With PBEsol, we obtain for CoPt [P4/nmm, No. 129] a density of states within about 0.2 eV of the Fermi level of 0.997 states/eV per atom, a mean Fermi velocity of 3.767 10⁵ m/s, a spin polarisation near the Fermi level of -50.12 % and a largest spin moment on one atom of 1.855 μB. In the lab, CoPt (CuAuI type, P4/mmm) shows an ordered moment of 1.6 μB (for Co, ordered).

Calculations on the (110) surface of Z phase (NbCrN) (8.5 Å film) with mBEEF yield a density of states within about 0.2 eV of the Fermi level of 0.406 states/eV per atom.

With HSE06, we obtain for TaPd$_{2}$Zn [P4/mmm, No. 123] a density of states within about 0.2 eV of the Fermi level of 0.386 states/eV per atom and a mean Fermi velocity of 6.702 10⁵ m/s.

Calculations on the Ti$_{2}$Rh$_{3}$(001) surface [I4/mmm, No. 139] (22.4 Å film) with HSE06 yield a density of states within about 0.2 eV of the Fermi level of 0.452 states/eV per atom.

With HSE06, we obtain for the LaRh$_{2}$NiGa$_{4}$(10-10) surface [R-3m, No. 166] (3.6 Å film) a density of states within about 0.2 eV of the Fermi level of 0.294 states/eV per atom.

With r²SCAN+D3(BJ)-ATM+SOC, we obtain for the MgRu$_{2}$Al$_{3}$(101) surface [P4/mmm, No. 123] (11.7 Å film) a density of states within about 0.2 eV of the Fermi level of 0.428 states/eV per atom.

With HISS, we obtain for the YScAs(101) surface [P4/nmm, No. 129] (3.6 Å film) a density of states within about 0.2 eV of the Fermi level of 0.889 states/eV per atom.

With HSE06, we obtain for the PtGaGe(110) surface [F-43m, No. 216] (8.4 Å film) (remark: doubtful) a density of states within about 0.2 eV of the Fermi level of 0.434 states/eV per atom.

Calculations on the SrMgPd$_{2}$(11-20) surface [R-3m, No. 166] (6.8 Å film) with PBEsol yield a density of states within about 0.2 eV of the Fermi level of 0.515 states/eV per atom.

With PBEsol, we obtain for the Pd$_{2}$Au$_{2}$Ag$_{3}$(110) surface [C2/m, No. 12] (11.0 Å film) a density of states within about 0.2 eV of the Fermi level of 0.326 states/eV per atom.

With r²SCAN+SOC, we obtain for the U$_{2}$Ru$_{2}$Sn(100) surface [P4/mbm, No. 127] (11.2 Å film) a density of states within about 0.2 eV of the Fermi level of 1.967 states/eV per atom.

With r2SCAN, we obtain for an ultrathin sheet of 1T-NbTe$_{2}$ [P-3m1, No. 164] (2 layers) a density of states within about 0.2 eV of the Fermi level of 0.596 states/eV per atom.